## CdLi2GeS4 (No. 31)
HSE06 results
enthalpy of formation: -1.0 eV atom⁻¹

## Mn2Ni3Li5O10 (No. 2)
r2SCAN+U results
mass density: 4.66 g/cm3
energy relative to the most stable decomposition products: 17 meV atom⁻¹

## InBiS (100) surface (No. 62)
HSE06, as a correction to r2SCAN+rVV10 results
HSE06 ionization potential: 5.98 eV
electron affinity (EA) from the HSE06 hybrid functional: 4.96 eV

## ScAgSr2O4 (No. 123)
r2SCAN results
enthalpy of formation: -2.7 eV atom⁻¹